Computed values

When Co₆GeSi₅ [Pmm2] is calculated with PBE, the density of states within about 0.4 eV of the Fermi level is 0.688 states/eV per atom, the spin polarisation near the Fermi level is -2.94 % and the largest spin moment on one atom is 0.404 μB.

When ordered FeGe₁.₅Si₀.₅ [Fmm2] (under +4.5% shear between [001] and [010]) is calculated with PBE, the density of states within about 0.4 eV of the Fermi level is 0.424 states/eV per atom and the largest spin moment on one atom is 1.318 μB.